## ordered Ga0.875Al0.125As (space group F-43m), Ti incorporated on the Ga sublattice, site 24g of an ordered alloy, 4 As neighbours, ⟨d⟩ = 2.46 Å
r2SCAN results
nearest-neighbour Ti–As distance, charge state +1: 2.48 Å
Ti dopant offset from the lattice site at q = +1: 0.07 Å
nearest-neighbour Ti–As distance, charge state 0: 2.50 Å
Ti dopant offset from the lattice site at q = 0: 0.05 Å
nearest-neighbour Ti–As distance, charge state -1: 2.52 Å
Ti dopant offset from the lattice site at q = -1: 0.02 Å